Computed values

MnPt<sub>6</sub>Ni (P4/mmm) by PBEsol+DMFT → theoretical band gap 0.00 eV
CuAlTe<sub>2</sub> (Ama2) by PBE0 → theoretical band gap 1.40 eV; vs lab value: CuAlTe2 (I-42d): band gap = 2.06 eV (approximate)
SrHfS<sub>3</sub> (I4/mcm) by hybrid DFT (HSE06) → theoretical band gap 2.05 eV
TaNi<sub>2</sub>Al<sub>3</sub> (P4/mmm) by DFT (r2SCAN) → theoretical band gap 0.00 eV
PtInPb (P4/nmm), cell parameters taken from PtAlIn by r2SCAN-L → theoretical band gap 0.00 eV
AuLi<sub>2</sub> (Immm) by SCAN → theoretical band gap 0.00 eV
InSc4N5 (I4/m), +1.5% biaxial strain in the (001) plane, other dimensions held by PBE0 → theoretical band gap 2.70 eV
Au<sub>2</sub>Pb<sub>5</sub> (R-3m) by hybrid DFT (HSE06) → theoretical band gap 0.00 eV
Ba<sub>3</sub>BiO (Pm-3m), (111) in-plane biaxial strain of +2%, no out-of-plane cell relaxation by MN12-SX → theoretical band gap 0.00 eV
La2Ni4Sb2CN (C2/m), -0.75% uniaxial strain along [010] by DFT (PBEsol) → theoretical band gap 0.00 eV
C24H18N6 (P-1), at 1.5 GPa by HSE06+D3(BJ) → theoretical band gap 0.49 eV
YPd<sub>5</sub>Al<sub>2</sub> (I4/mmm), under 10 GPa by DFT (PBEsol) → theoretical band gap 0.00 eV